First-principles data

(100)-oriented TiN with 8.4 × 10¹⁴ oxygen atoms/cm² added to its bare surface, recoil ejection of TiO from the surface, kick along the outward normal to the group TiO as a whole with ligands that it shared with its neighbours, which has 1 Ti-N, 3 Ti-O and 1 O-Ti bonds to the surface and whose Ti lies 0.25 Å below the highest atom, 0.71 nm² cell at 0 K, one trajectory after a recoil of 16.47 eV by r²SCAN molecular dynamics → force pulling the TiO back (at 7.77 fs) 5.56 eV/Å, force pulling the TiO back (at 16.13 fs) 5.51 eV/Å, force pulling the TiO back (at 25.46 fs) 5.17 eV/Å, force pulling the TiO back (at 34.53 fs) 4.23 eV/Å, force pulling the TiO back (at 47.79 fs) 3.26 eV/Å, force pulling the TiO back (at 62.43 fs) 2.57 eV/Å